DFT-PBEsol gives Al2MgSe4 (I-42m, tetragonal) (+3% isotropic strain within the (001) plane) (remark: without LO-TO splitting) a highest Γ-point phonon frequency of 390 1/cm. DFT (LDA) predicts that AlBAs2 (R3m) (at 10 GPa) has a volume per atom of 16 Å³/atom.